DFT results

When a Ga vacancy near the SiO₂/GaN interface, polar faces (0.6 Å deep in GaN from interface 1, the Ga-polar (0001) face of GaN in contact with SiO₂, coordinated by 3 N and 1 O) is calculated with HSE06 hybrid DFT (remark: one site in one model; one charge is only metastable; includes a wider rearrangement of the stack; not converged with the cell's size; this method missed its lab check), the transition level above valence band of GaN (+4/+3) is -0.22 eV, the transition level below conduction band of GaN (+4/+3) is 3.43 eV, the transition level above valence band of amorphous SiO2 (+4/+3) is 0.82 eV and the transition level below conduction band of amorphous SiO2 (+4/+3) is 6.65 eV.

When C on Ga's site with added H near the interface of Al2O3 on GaN(0001) (d = 1.3 Å into GaN, interface 1: Ga-polar GaN(0001)/Al₂O₃) is calculated with HSE06 hybrid DFT (remark: one site in one model; one charge is only metastable; the passivant doesn't stay bonded at the defect; includes a wider rearrangement of the stack; this method missed its lab check), the transition level above valence band of GaN (0/-2) is 3.56 eV and the transition level above valence band of GaN (-1/-2) is 3.25 eV.

We ran r2SCAN meta-GGA on an interstitial H atom near the interface of Si₃N₄ with GaN(11̄00) (3.4 Å from interface 2 in a-Si₃N₄, bonded to 1 N for q = +1 and to 1 Si for q = -1) (remark: one site in one model; one charge is only metastable; the H stays a proton, with its electrons on the stack's own atoms; not converged with the cell's size; the same calculation in HSE06 missed its lab check) and found that its transition level above valence band of GaN (+1/0) is 4.96 eV.